Compound; Symmetry; Case; Method; Remark; Result
amorphous Ga-Zn mixed oxide with a molar Ga-to-Zn ratio of 5:1; -; "Ga atom (with a share of the trapped electrons; neighbours O at 1.90, 1.96 and 1.99 Å; nearest metal Zn at 2.60 Å; 1.54 Å from the defect) at an O vacancy (charge 0; the missing O was bonded to 1 Ga and 2 Zn; nearest metals Ga at 1.5 Å, Zn at 1.6 Å, Zn at 2.5 Å, Ga at 3.2 Å and Ga at 3.5 Å)"; HSE06 ΔSCF on r2SCAN geometries; "not checked against measurements; a learned potential made the glass"; core-level Ga 2p binding-energy shift (relative to its element's mean in the defect-free film) -0.68 eV
the reaction H2* → 2 H* on Al/Ir-terminated IrAl(110) precovered with 8.8 Cl per nm²; -; 1.02 nm² cell; RPBE//rev-vdW-DF2; the barrier may be too low, as DFT didn't follow the whole path; "activation barrier from the adsorbed reactant 2.02 eV; energy of the transition state relative to the gas-phase reactant 2.02 eV"
an As vacancy near the interface of HfO2 on GaAs(110); -; 5.0 Å into the GaAs from interface 1, the upper (110) face of GaAs against HfO2, at a site bonded to 4 Ga; HSE06; "one site in one model; the defect moves or rebonds away from this site; this method missed its lab check"; isotropic Ga-69 hyperfine coupling of the atom with the most spin (charge state -2) -104.5 MHz
tetragonal SrTiO3; I4/mcm; Mn on Ti's site, net spin 3 μB at charge 0 and 4 μB at charge -1; HISS; "depends on the cell's size; may include a distortion of the host itself; such values missed their lab check"; "vertical emission energy if radiative (electron capture at charge 0) 0.27 eV; vertical photoionization energy (electron release from charge -1) 3.25 eV; vertical emission energy if radiative (hole capture at charge -1) 0.81 eV; vertical photoionization energy (hole release from charge 0) 3.79 eV"
the aqueous conversion of [Ti(C4H4O6)(H2O)4]⁺ (octahedral, doublet, ligand bound by 1 alcohol O and 1 carboxyl O, protonated at alcohol O and carboxyl O) to [Ti(C4H4O6)(H2O)5]⁺ (pentagonal bipyramidal, doublet, ligand bound by 1 alcohol O and 1 carboxyl O, protonated at alcohol O and carboxyl O); -; "balanced by liquid water; ligand, in any protonation state: L-tartrate"; r2SCAN-D4/SMD//B3LYP-D4 with no outer waters; not checked against measurements; standard Gibbs energy change at 25 °C 21.9 kJ/mol
Al_W–V_S complex in free-standing monolayer 2H-WS2; -; -; rev-vdW-DF2; not checked against measurements; binding energy (positive if they attract) (between neutral defects) 1.19 eV
aqueous [Hg(NO3)(OH)(H2O)3]; -; "square pyramidal, singlet, ligand bound by 1 O; ligand, in any protonation state: nitrate"; B3LYP-D4/C-PCM with 12 explicit outer waters; -; "mean bond length from Hg to the ligand's O 2.161 Å; mean bond length from Hg to hydroxide 2.083 Å; mean bond length from Hg to water 2.656 Å; number of hydrogen bonds donated to the outer waters 7; number of hydrogen bonds accepted from the outer waters 6"
GaP; F-43m; In on Ga's site at the perfect screw dislocation, Burgers vector 1/2⟨110⟩, line along ⟨110⟩, core structure: glide set, reconstructed with a double period, one defect per 15.4 Å of line; r2SCAN; this method missed its lab check in Si; binding energy to the dislocation (positive if they attract, charge 0) 0.33 eV
ordered Mg0.125Zn0.875Se; F-43m, no. 216; In-for-Mg substitution (In_Mg), chemically ordered alloy; r2SCAN with HSE06 band edges + a hydrogenic model with r2SCAN's band mass; "the host's gap may be too narrow; this method missed its lab check"; "transition level above valence band (+1/0) 2.47 eV; transition level below conduction band (+1/0) 0.02 eV"
B-Ta2O5; C2/c, no. 15; As-for-O substitution (As_O), Wyckoff position 8f, coordinated by 2 Ta at 1.92 Å on average; HSE06; "an unsure finite-size correction; the host's gap is unsure; not checked against measurements"; "transition level above valence band (+7/+5) 1.94 eV; transition level below conduction band (+7/+5) 2.81 eV"
non-crystalline In–Ga–Zn oxide with [In]:[Ga]:[Zn] = 2:1:2; -; "In atom (bonded to 5 O; 3.91 Å from the defect) at an O vacancy holding one H (charge -1; as H on metal; the missing O was bonded to 3 In and 1 Ga; nearest metals Ga at 1.8 Å, In at 2.2 Å, In at 2.4 Å, In at 2.5 Å and Ga at 3.4 Å)"; LAK on r2SCAN geometries; "such values missed their lab check, which had only other elements; a learned potential made the glass; it may ionize in a larger cell; metals trap two of the electrons, and in HSE06 such forms are almost never as stable as charge +1; the sign means little, as η is near 1"; quadrupole coupling C_Q of ¹¹⁵In -166 MHz
amorphous Ga-Zn mixed oxide with a molar Ga-to-Zn ratio of 1:5; -; Zn atom (bonded to 4 O at 1.95 to 1.99 Å) (the lower in coupling of 2 such), quenched, defect-free, sample ID 7; HSE06 on r2SCAN geometries; "such values missed their lab check; a learned potential made the glass"; quadrupole coupling C_Q of ⁶⁷Zn 13.4 MHz
Si0.5Ge0.5(100)(2×1) surface with one chlorine atom bonded to each end of every dimer; -; "C atom (in C2H5; bonded to 3 H and C) of reacted AlEt3 (split into C4H10AlCl (with Cl from the slab, with no bond to the surface) and C2H5 (on Si)), surface coverage 0.82 nm⁻²"; HSE06 ΔSCF on r2SCAN+rVV10 geometries; "its lab check passed, but had no case like this; one random arrangement of the alloy; other products may be lower"; core-level C 1s binding energy (from the vacuum level of the adsorbate-free surface, calibrated to one measured line) 289.75 eV
cassiterite (SnO2); -; rhenium-for-tin substitution, net spin moment: 1 μB for charge +2, 2 μB for charge +1; HSE06; such values missed their lab check; emission width at 0 K (hole capture at charge +1) 0.53 eV
2H-AlN; -; Be-for-Al substitution neighboring a Ti-for-Al substitution (Be_Al–Ti_Al), charge -1, spin 1/2, about Cs symmetry, nucleus: Ti with 5 N at 1.91 to 2.74 Å, part of the defect and with the most spin; r2SCAN on HSE06 geometries; not checked against measurements; quadrupole coupling eQVzz/h of ⁴⁷Ti 28.8 MHz
Ru-Ti compound RuTi; Pm-3m, no. 221; Sb-for-Ru substitution (Sb_Ru), rich limits from the elemental reference phases or the onset of spontaneous vacancy formation, neglecting secondary compound phases; r2SCAN; not checked against measurements; "solution energy (Ru-rich, Sb from bulk Sb) 2.42 eV; solution energy (Ti-rich, Sb from bulk Sb) 0.73 eV"